Calculations on GeSnSSe [P4/mmm] with PET-MAD-S 1.6 (machine-learned potential) yield a G_H of 29.07 GPa, an aggregate Young's modulus Y (VRH) of 73.98 GPa, a C11 of 92.83 GPa, a C12 of 56.97 GPa, a C13 of 15.07 GPa and a C33 of 127.9 GPa.
Calculations on Al2 Ga1 In2 P5 [R3m] with PET-MAD-S 1.6+D3(BJ) (machine-learned potential) yield a G_H of 39.44 GPa, an aggregate Young's modulus Y (VRH) of 100.7 GPa, a C11 of 134.0 GPa, a C12 of 48.28 GPa, a C13 of 40.34 GPa and a C33 of 151.1 GPa.
Calculations on Al1 Ga1 Sb2 [P-4m2] with DFT-PBE yield a G_H of 29.11 GPa, an aggregate Young's modulus Y (VRH) of 72.51 GPa, a C11 of 91.23 GPa, a C12 of 17.47 GPa and a C13 of 33.64 GPa.
With SevenNet-l3i5 (machine-learned potential), we obtain for Co1 Fe2 Ni1 [Pmma] a G_H of 68.28 GPa, an aggregate Young's modulus Y (VRH) of 185.7 GPa, a polycrystalline Poisson's ratio ν (Hill average) of 0.360, an isotropic aggregate V_P of 6.108 km/s, an aggregate shear-wave velocity V_S of 2.860 km/s and a Debye temperature from elastic wave velocities of 425.9 K.
With MACE-MPA-0 (machine-learned potential), we obtain for B1 O3 Sc1 [Pmmn] a G_H of 31.35 GPa, an aggregate Young's modulus Y (VRH) of 87.01 GPa, a polycrystalline Poisson's ratio ν (Hill average) of 0.388, an isotropic aggregate V_P of 7.323 km/s, an aggregate shear-wave velocity V_S of 3.135 km/s and a Debye temperature from elastic wave velocities of 477.1 K.
With MACE-MPA-0 (machine-learned potential), we obtain for Co3 Ge1 Ni3 Si2 [Pm] a G_H of 59.84 GPa and an aggregate Young's modulus Y (VRH) of 161.9 GPa.
When Sn3N4 (Fd-3m) is measured, the shear modulus is 64 GPa (γ, spinel, nanoindentation). Calculations on spinel Sn3N4 [Fd-3m] with DFT (LDA) yield a G_H of 116.0 GPa, an aggregate Young's modulus Y (VRH) of 286.8 GPa, a C11 of 284.7 GPa, a C12 of 129.1 GPa and a C44 of 151.6 GPa.
Experimentally, CdTe (F-43m) has a shear modulus of 14.2 GPa, a Young's modulus of 36.52 GPa (cubic), a C11 of 53.5 GPa (300 K), a C12 of 36.5 GPa (zinc blende) and a C44 of 19.94 GPa (zincblende, 298 K). Calculations on zinc-blende CdTe [F-43m] with revPBE+D3(BJ) yield a G_H of 12.14 GPa, an aggregate Young's modulus Y (VRH) of 33.32 GPa, a C11 of 52.77 GPa, a C12 of 38.90 GPa and a C44 of 17.65 GPa.
Calculations on Ga1 O3 Sc1 [R32] with SevenNet-0 (machine-learned potential) yield a G_H of 76.39 GPa, an aggregate Young's modulus Y (VRH) of 202.1 GPa, a C11 of 315.5 GPa, a C12 of 154.4 GPa, a C13 of 127.2 GPa and a C33 of 271.9 GPa.
As measured, HfC (B1 NaCl, Fm-3m) has a shear modulus of 193 GPa. As measured, HfC (Fm-3m) has a Young's modulus of 460 GPa. With DFT (LDA), we obtain for zinc-blende HfC a G_H of 21.88 GPa, an aggregate Young's modulus Y (VRH) of 63.00 GPa, a C11 of 179.1 GPa, a C12 of 170.6 GPa and a C44 of 54.33 GPa.
Calculations on C1 N3 Nb4 [Pm-3m] (in the Hf4CN3 lattice) with PET-OMat-S (machine-learned potential) yield a G_H of 102.0 GPa, an aggregate Young's modulus Y (VRH) of 265.3 GPa, a C11 of 427.9 GPa, a C12 of 117.2 GPa, a C44 of 76.56 GPa and a polycrystalline Poisson's ratio ν (Hill average) of 0.300.
With PET-OMat-S (machine-learned potential), we obtain for Rb3 Sb1 Se4 [I-42m] a G_H of 2.00 GPa, an aggregate Young's modulus Y (VRH) of 5.68 GPa, a C11 of 16.02 GPa, a C12 of 9.56 GPa, a C13 of 10.81 GPa and a C33 of 13.08 GPa.
Calculations on Hf3Zr3N4O6 [Cm] with MACE-MPA-0 (machine-learned potential) yield a G_H of 75.89 GPa, an aggregate Young's modulus Y (VRH) of 199.1 GPa, a polycrystalline Poisson's ratio ν (Hill average) of 0.312, an isotropic aggregate V_P of 6.336 km/s, an aggregate shear-wave velocity V_S of 3.313 km/s and a Debye temperature from elastic wave velocities of 453.2 K.
Calculations on Co3 Ni2 Si10 [R-3m] with MACE-MPA-0 (machine-learned potential) yield a G_H of 64.21 GPa, an aggregate Young's modulus Y (VRH) of 172.5 GPa, a C11 of 288.5 GPa, a C12 of 140.8 GPa, a C13 of 122.4 GPa and a C33 of 303.8 GPa.
With DFT-PBEsol, we obtain for In2GaP3 [Imm2] a G_H of 37.60 GPa, an aggregate Young's modulus Y (VRH) of 96.07 GPa, a polycrystalline Poisson's ratio ν (Hill average) of 0.277, an estimated Vickers hardness (empirical correlation) of 5.678 GPa and an isotropic aggregate V_P of 5.142 km/s.
With DFT (LDA), we obtain for Pb2 Se3 Zn1 [P-3m1] a G_H of 21.58 GPa, an aggregate Young's modulus Y (VRH) of 58.43 GPa, a C11 of 86.94 GPa, a C12 of 57.65 GPa, a C13 of 53.07 GPa and a C33 of 98.70 GPa.
With PET-MAD-S 1.6 (machine-learned potential), we obtain for TiTaVSi6 [P2] a G_H of 134.7 GPa, an aggregate Young's modulus Y (VRH) of 314.5 GPa, a polycrystalline Poisson's ratio ν (Hill average) of 0.167, an isotropic aggregate V_P of 7.423 km/s, an aggregate shear-wave velocity V_S of 4.691 km/s and a Debye temperature from elastic wave velocities of 645.2 K.
With MACE-MPA-0 (machine-learned potential), we obtain for Co1 Cu1 Zr4 [I422] a G_H of 22.30 GPa, an aggregate Young's modulus Y (VRH) of 62.75 GPa, a C11 of 142.5 GPa, a C12 of 116.7 GPa, a C13 of 86.03 GPa and a C33 of 151.8 GPa.
Calculations on Mo1 O6 Re1 [Cmmm] with PET-MAD-S 1.6 (machine-learned potential) yield a G_H of 107.6 GPa and an aggregate Young's modulus Y (VRH) of 268.4 GPa.
Calculations on Al1 Mn1 Rh1 Ta1 [F-43m] (in the TaMnCoAl lattice) with DFT-PBE yield a G_H of 142.6 GPa, an aggregate Young's modulus Y (VRH) of 369.4 GPa, a C11 of 486.3 GPa, a C12 of 208.3 GPa, a C44 of 145.0 GPa and a polycrystalline Poisson's ratio ν (Hill average) of 0.295.
In experiments on Si (Fd-3m), the shear modulus is 66.5 GPa and the Poisson's ratio is 0.23 (substrate, approximate). In experiments on Si (phase not stated), the Young's modulus is 160 GPa (membrane material). Calculations on Si [Ia-3] with EDIP (force field) yield a G_H of 14.01 GPa, an aggregate Young's modulus Y (VRH) of 40.47 GPa, a C11 of 135.4 GPa, a C12 of 114.7 GPa, a C44 of 17.16 GPa and a polycrystalline Poisson's ratio ν (Hill average) of 0.445.
Calculations on Mo1 S2 Se2 W1 [P3m1] with GFN1-xTB (tight binding) (remark: doubtful: it relaxed to a cell whose proportions differ from the given one's by over 8%) yield a G_H of 31.39 GPa, an aggregate Young's modulus Y (VRH) of 79.23 GPa, a C11 of 165.9 GPa, a C12 of 30.70 GPa and a C13 of 11.17 GPa.
Calculations on Bi1 Fe2 O6 Ru1 [R3] with CHGNet 0.3.0 (machine-learned potential) yield a G_H of 29.01 GPa, an aggregate Young's modulus Y (VRH) of 79.14 GPa, a C11 of 171.3 GPa, a C12 of 105.1 GPa, a C13 of 75.52 GPa and a C33 of 91.84 GPa.
With PET-MAD-S 1.6 (machine-learned potential), we obtain for C5 Nb1 Ta4 [P-6m2] (in the Ta4NbN5 lattice) a G_H of 129.8 GPa, an aggregate Young's modulus Y (VRH) of 337.9 GPa, a C11 of 475.4 GPa, a C12 of 143.3 GPa, a C13 of 189.1 GPa and a C33 of 586.7 GPa.
Calculations on C1 O4 Sn1 [Cc] with SevenNet-l3i5 (machine-learned potential) yield a G_H of 17.35 GPa, an aggregate Young's modulus Y (VRH) of 45.56 GPa, a polycrystalline Poisson's ratio ν (Hill average) of 0.313, an isotropic aggregate V_P of 3.887 km/s, an aggregate shear-wave velocity V_S of 2.028 km/s and a Debye temperature from elastic wave velocities of 289.0 K.
Calculations on Pd1 Pt1 Si1 [P3m1] with MACE-MPA-0 (machine-learned potential) yield a G_H of 56.48 GPa, an aggregate Young's modulus Y (VRH) of 151.8 GPa, a C11 of 257.8 GPa, a C12 of 149.4 GPa, a C13 of 134.1 GPa and a C33 of 165.5 GPa.
Calculations on Pt1 S2 Se2 Sn1 [Imm2] with DFT-PBE yield a G_H of 24.05 GPa, an aggregate Young's modulus Y (VRH) of 59.62 GPa, a polycrystalline Poisson's ratio ν (Hill average) of 0.239, an isotropic aggregate V_P of 3.420 km/s and an aggregate shear-wave velocity V_S of 2.002 km/s.
Calculations on MgZnO2 [Pmn21] with PET-MAD-S 1.6 (machine-learned potential) yield a G_H of 37.80 GPa and an aggregate Young's modulus Y (VRH) of 102.8 GPa.
Calculations on ScIn2AlN4 [Cm] with SevenNet-l3i5 (machine-learned potential) yield a G_H of 52.92 GPa and an aggregate Young's modulus Y (VRH) of 140.9 GPa.
Experimentally, GaP (F-43m) has a shear modulus of 56 GPa (polycrystal, 298 K) and a Young's modulus of 139 GPa (polycrystal, 298 K). With DFT-PBE, we obtain for wurtzite GaP [P63mc] a G_H of 50.54 GPa, an aggregate Young's modulus Y (VRH) of 124.0 GPa, a C11 of 149.4 GPa, a C12 of 45.87 GPa and a C13 of 29.38 GPa.
With PET-MAD-S 1.6 (machine-learned potential), we obtain for Cd1 Te4 Zn3 [P3m1] a G_H of 20.55 GPa, an aggregate Young's modulus Y (VRH) of 53.35 GPa, a C11 of 72.76 GPa, a C12 of 31.28 GPa, a C13 of 25.40 GPa and a C33 of 87.69 GPa.
With PET-MAD-S 1.6 (machine-learned potential), we obtain for Cd2 Hg1 S1 Te2 [P3m1] a G_H of 13.54 GPa, an aggregate Young's modulus Y (VRH) of 36.75 GPa, a C11 of 63.96 GPa, a C12 of 32.24 GPa, a C13 of 29.88 GPa and a C33 of 72.99 GPa.